DFT results

Compound; Case; Method; Remark; Result
methylated amorphous SiO2 with 2.8 Si-CH3/nm² and 1.4 OH/nm² (model of SiOCH); reaction WF6 → WF5* + F* (opening one of the surface's Si-O bonds), lateral cell area: 1.45 nm²; rev-vdW-DF2//r²SCAN+rVV10; "r2SCAN+rVV10 missed its lab check on barriers; one patch of a glass that a learned potential made; the slab may have a lower form"; "surface reaction barrier starting from the adsorbed state 1.06 eV; saddle-point energy relative to the isolated reactants 0.68 eV"
C at the Σ13 (510)[001] symmetric tilt grain boundary in fcc Cu; 1.02 solute atoms per nm²; r2SCAN; this method missed its lab check; segregation energy at the most favorable segregation site, referenced to the lowest-energy bulk Cu site (negative means segregation is favorable) -1.01 eV